r²SCAN+SOC predicts that neutral vanadium on the Sn site in V₃Sn (P4/mmm) (32-atom supercell) has a N(E) within ~0.4 eV of EF of 0.924 states/eV per atom. r²SCAN+SOC gives NbPtSi (Pnma) a N(E) within ~0.4 eV of EF of 0.525 states/eV per atom. PBEsol predicts that Ti₂MoGe₂Si₄ (C222) has a N(E) within ~0.4 eV of EF of 0.326 states/eV per atom. r2SCAN predicts that Ta₃Nb₃Co₄Cu₂ (I4/mmm) has a N(E) within ~0.4 eV of EF of 0.966 states/eV per atom and a mixing enthalpy with respect to P4/mmm Ta₃Co₂Cu and P4/mmm Nb₃Co₂Cu of 1.344 meV atom⁻¹. HSE03 predicts that a V_Pt (q = 0) center (next to 3 Al, 4 Pt, 3 Sc and 1 Y) in YScPt₄Al₂ (P6̄m2) (32-atom supercell) has a N(E) within ~0.4 eV of EF of 0.457 states/eV per atom. HSE06 predicts that Al substituting for Ga in LaCu2GaGe (P4/nmm) (25% Al) has a N(E) within ~0.4 eV of EF of 0.328 states/eV per atom. GFN1-xTB (tight binding) gives a V_S (q = 0) center (next to 3 Zr) in Zr₃NbS₈ (R3̄m) (24-atom supercell) a N(E) within ~0.4 eV of EF of 1.002 states/eV per atom. optB86b-vdW gives CuMn₄GaSe₈ (I4̄m2) a N(E) within ~0.4 eV of EF of 0.537 states/eV per atom, a spin polarisation in the vicinity of the Fermi level of 32.95 % and a largest atomic spin magnetic moment of 3.698 Bohr magnetons. HSE06 gives Ca₂InGaN₂ (P4mm) a N(E) within ~0.4 eV of EF of 0.080 states/eV per atom. r2SCAN gives an As_Ti center in rock-salt TiC (Fm3̄m) (1/16 substitution) a N(E) within ~0.4 eV of EF of 0.196 states/eV per atom. r²SCAN-L predicts that a Cu_Pt center in NbRuPt₂ (P4/mmm) (6.25% Cu-doped) has a N(E) within ~0.4 eV of EF of 0.570 states/eV per atom. N12 predicts that a Pd_Au center in Ba₂AuSn₃ (Fmmm) (1/4 substitution) has a N(E) within ~0.4 eV of EF of 0.471 states/eV per atom. r²SCAN+SOC predicts that Zn substituting for Ga (site 1 of 3) in Ga3Al5N7As (Cm) (1 in 6) has a N(E) within ~0.4 eV of EF of 0.023 states/eV per atom. r2SCAN predicts that a Hf_Zr center in ScZrCoZn (F4̄3m) (12.5% Hf-doped) has a N(E) within ~0.4 eV of EF of 0.558 states/eV per atom, a spin polarisation in the vicinity of the Fermi level of 17.33 %, a net magnetic moment of the simulation cell (spin only) of 5.118 Bohr magnetons and a largest atomic spin magnetic moment of 1.597 Bohr magnetons. PBEsol gives a Hf_Zr center in Ba₂ZrRhO₆ (Fm3̄m) (1/4 substitution) a N(E) within ~0.4 eV of EF of 0.451 states/eV per atom, a spin polarisation in the vicinity of the Fermi level of -24.56 %, a net magnetic moment of the simulation cell (spin only) of 3.468 Bohr magnetons and a largest atomic spin magnetic moment of 0.411 Bohr magnetons. rMS-RPBEl gives a Ni_Co center in Co₂AuSn₄ (R3̄m) (1/8 substitution) a N(E) within ~0.4 eV of EF of 0.514 states/eV per atom.